Zr6RuPb2 (P-62m) by isotropic Eliashberg theory in r2SCAN -> superconducting temperature by isotropic Eliashberg theory in r2SCAN 6.8 K
trigonal NaPo$_{6}$Te$_{2}$ (P-3m1) by r2SCAN -> net magnetic moment 0.00 μB/atom
BaPt2P2 (P4/mmm) by r2SCAN -> net magnetic moment 0.00 μB/atom
palmierite-type barium phosphate by r2SCAN -> theoretical least direct gap 5.97 eV
trigonal lithium strontium magnesium antimonide (Li$_{2}$SrMgSb$_{2}$) (P3m1) by r2SCAN -> electronic permittivity 8.90, lowest optical vibration at Γ 74 cm⁻¹, highest vibration at Γ, with the longitudinal shift 370 cm⁻¹, mean frequency of the polar vibrations 126 cm⁻¹
orthorhombic magnesium nickel arsenide (MgNiAs) (Pnma), substrate: KTaO3(001) by r2SCAN -> strain at the best simple match to KTaO3(001) 2.2 %, smallest cell that fits KTaO3(001) within 2% 96 Å²
tetragonal cesium sodium hafnium oxide (CsNaHfO$_{3}$) (I4mm) by r2SCAN -> volume 16.5 Å³/atom
ZnSi2C4 (R-3m) by r2SCAN -> theoretical least direct gap 1.94 eV
rhombohedral NaAsTe$_{2}$ (R-3m) by r2SCAN+rVV10 with independent particles and G0W0's gap -> electronic permittivity by independent particles 17.90, spread of the onset of absorption between polarisations 0.10 eV
cubic ThTl$_{3}$ intermetallic (Pm-3m) by r2SCAN -> formation energy -0.23 eV/atom
rhombohedral indium tin telluride (In$_{2}$Sn$_{2}$Te$_{3}$) (R-3m) by r2SCAN+rVV10 -> net magnetic moment 0.00 μB/atom
monoclinic TiO$_{4}$Se (P2$_{1}$/c) by r2SCAN+rVV10 -> net magnetic moment 0.00 μB/atom
rhombohedral K$_{2}$CaS$_{2}$O$_{8}$ (R-3m) by r2SCAN -> volume 13.2 Å³/atom
trigonal Ba$_{3}$Ti$_{3}$O$_{12}$B$_{2}$ (P31m) by r2SCAN -> density 4.95 g/cm³, energy above competing phases 13 meV/atom, cohesive energy 6.53 eV/atom
Pt3Sn2Te2 (P-3m1) by r2SCAN+rVV10 -> volume 22.1 Å³/atom
tetragonal ZrCs$_{2}$O$_{2}$F$_{2}$ (I4/mmm) by r2SCAN+rVV10 -> net magnetic moment 0.00 μB/atom
lithium niobate-type magnesium titanate by HSE06 -> theoretical least direct gap 5.31 eV; vs experiment: MgTiO3 (R-3): band gap 3.7 eV (298 K)
orthorhombic ordered Mg$_{0.75}$Cd$_{0.25}$O (Cmmm) by a calculation of effective masses (r2SCAN on HSE06's structure, without spin-orbit coupling) -> hole mass in the lightest direction 0.53 mₑ, holes' distance to the next band at their edge 1.34 eV, electrons' least distance to the next band, among the states near their edge 3.79 eV, holes' least distance to the next band, among the states near their edge 0.08 eV
Ba(N3)Cl (P21/m) by r2SCAN -> electronic permittivity 3.08, lowest optical vibration at Γ 63 cm⁻¹, highest vibration at Γ, with the longitudinal shift 2208 cm⁻¹
tetragonal calcium copper arsenide (Ca$_{2}$Cu$_{6}$As$_{5}$) (I4/mmm) by r2SCAN -> density 6.25 g/cm³, energy above competing phases 23 meV/atom, cohesive energy 3.65 eV/atom, states at Fermi level 0.22 per eV per atom
In2O2(CO3) (Cmcm) by a calculation of effective masses (r2SCAN on HSE06's structure, without spin-orbit coupling) -> mean hole mass 1.72 mₑ, density-of-states mass of the electrons 0.33 mₑ, electron mass in the lightest direction 0.30 mₑ, electron mass in the heaviest direction 0.41 mₑ, electrons' distance to the next band at their edge 1.27 eV, density-of-states mass of the holes 1.80 mₑ
monoclinic scandium hafnium selenide (Sc$_{3}$HfSe$_{5}$) (Cm) by r2SCAN+rVV10 -> formation energy -1.77 eV/atom
hexagonal LiCaCu$_{4}$ intermetallic (P-6m2) by PBE, from the Fermi surface -> mean plasma frequency 5.34 eV
orthorhombic La$_{2}$NCl$_{3}$ (Ibam) by HSE06 -> theoretical band gap 4.47 eV